At the DFT-PBEsol level, A15 PtV3 (Pm-3n, cubic) shows a formation energy of -0.45 eV atom⁻¹. According to DFT-r2SCAN, trigonal GaZnCaSiP (P3m1, trigonal) has a formation energy of -0.54 eV atom⁻¹. At the DFT-HSE06 level, rhombohedral Ti2LuLiO6 (R3, rhombohedral) shows a formation energy of -3.21 eV atom⁻¹. At the r2SCAN+rVV10 level, tetragonal PbS2 (I4/mcm, tetragonal) shows a formation energy of -0.42 eV atom⁻¹. According to DFT-r2SCAN, hexagonal PtY2P (P63/mmc, hexagonal) has a formation energy of -1.43 eV atom⁻¹. According to DFT-r2SCAN, RbSiF5 (R32) has a formation energy of -3.37 eV atom⁻¹. At the DFT-HSE06 level, HBO2 (Pmn21) shows a formation energy of -1.81 eV atom⁻¹. When HBO2 (phase not stated) is measured, the formation enthalpy is -794.25 kJ/mol (298.15 K). At the DFT-r2SCAN level, cubic In2AgPd3Ti2 (Pn-3m, cubic) shows a formation energy of -0.47 eV atom⁻¹.